Calculations on SnWS₂Se₂ (No. 156) with PBE+D3(BJ) yield an E_form of -0.4 eV per atom.

With GGA-PBEsol, we obtain for TaSbO₅ (No. 6) an E_form of -2.0 eV per atom.

With GGA-PBE, we obtain for Sc₂InAlN₄ (No. 160) (R3m configuration, 30% heteroatomic pairs) an E_form of -1.3 eV per atom.

With r²SCAN, we obtain for Pb₂BiNbO₆ (No. 87) an E_form of -1.8 eV per atom.

With GGA-PBEsol, we obtain for Cu₅As (No. 155) an E_form of 0.0 eV per atom.

Calculations on SnGeTe₂ (No. 6) with GGA-PBEsol yield an E_form of -0.2 eV per atom.

Calculations on Fe3Ge (Pm-3m) with GGA-PBEsol yield an E_form of -0.1 eV per atom.

Calculations on SiC (No. 194) with PBE+D2 (remark: doubtful: it includes the strain energy of another functional's geometry) yield an E_form of 0.3 eV per atom. Experiment gives SiC (phase not stated) a formation enthalpy of -65.3 kJ/mol (298 K).

With GGA-PBE, we obtain for YCr₄Fe₈ (No. 139) an E_form of 0.0 eV per atom.

Calculations on Cu₂AlGaO₄ (No. 162) with vdW-DF-C09 (remark: doubtful: it includes the strain energy of another functional's geometry) yield an E_form of -1.8 eV per atom.

With PET-OMAD-S (machine-learned potential), we obtain for In₄PAsSb₂ (No. 8) an E_form of -0.1 eV per atom.

Calculations on La2MnSi3 (P6/mmm) with GGA-PBE yield an E_form of -0.6 eV per atom.

Calculations on a sheet of BeSiCS with r²SCAN yield an E_form of 0.1 eV per atom.

Calculations on HfMoN₂ (No. 187) with GGA-PBE yield an E_form of -0.9 eV per atom.

With GGA-PBEsol, we obtain for pyrochlore Ca₂Ta₂O₇ (remark: doubtful: it includes the strain energy of another functional's geometry) an E_form of -3.1 eV per atom.

Calculations on BaMg2F6 (P-3m1) with RPBE (remark: doubtful: it includes the strain energy of another functional's geometry) yield an E_form of -3.3 eV per atom.